MgZn<sub>3</sub>S<sub>2</sub>Se<sub>2</sub> (Pm) by r2SCAN => formation enthalpy -1.08 eV/atom
ZrRhNiIn (F-43m) by PBEsol => formation enthalpy -0.56 eV/atom
AlGaB<sub>2</sub>Sb<sub>3</sub>As (Pm) by PBEsol => formation enthalpy 0.21 eV/atom
NbMo<sub>2</sub>Cu (P4/mmm) by PBEsol => formation enthalpy 0.14 eV/atom
Cd<sub>5</sub>HgZn<sub>2</sub>Te<sub>8</sub> (P3m1) by PBEsol => formation enthalpy -0.34 eV/atom
WAlS<sub>4</sub> (P2<sub>1</sub>/c) by LDA (remark: doubtful: it includes the strain energy of another functional's geometry) => formation enthalpy -0.75 eV/atom
MoP (Cmcm) by r2SCAN => formation enthalpy -0.37 eV/atom
VNbC<sub>2</sub> (R-3m) by r2SCAN-L => formation enthalpy -0.57 eV/atom
Pb<sub>3</sub>GeSn<sub>2</sub> (P3m1) by GAM => formation enthalpy 0.24 eV/atom
AgNi2Si (I4/mcm) by SCAN (remark: doubtful: it includes the strain energy of another functional's geometry) => formation enthalpy -0.08 eV/atom
SrH2CdO2Cl2 (P3m1) by r2SCAN => formation enthalpy -1.79 eV/atom
ScPdCu<sub>4</sub> (F-43m) by r2SCAN+rVV10 => formation enthalpy -0.36 eV/atom